{"formula": "gaseous SiCl2(NMe2)2", "case": "name: dichlorobis(dimethylamino)silane", "xc": "B2GP-PLYP-D3(BJ)//ωB97X-D3(BJ)", "remark": "not checked against measurements", "vertical ionization energy [eV]": 8.79, "adiabatic ionization energy [eV]": 7.94}
{"formula": "fluorine-terminated m-HfO₂(-111) with a F surface density of 18.3 nm⁻²", "case": "ligand transfer F* + BCl3 → Cl* + BFCl2, which hands Cl to a top Hf atom (originally bonded to 5 F and 3 O; already with 2 Cl in place of as many F; already 2.8 Å from its original site), 1.31 nm² surface cell", "xc": "r²SCAN+rVV10", "remark": "other bonds change too; the starting surface has a lower form; the surface is metastable, as it has a lower form", "Cl-Hf distance at the transition state (a bond that the reaction forms) [Å]": 2.45, "B-F distance at the transition state (a bond that the reaction forms) [Å]": 1.40, "B-Cl distance at the transition state (a bond that the reaction breaks) [Å]": 2.37, "F-Hf distance at the transition state (a bond that the reaction breaks, shorter of two) [Å]": 2.26, "F-Hf distance at the transition state (a bond that the reaction breaks, longer of two) [Å]": 3.66, "lower bound on the transition state's imaginary frequency [cm-1]": 118}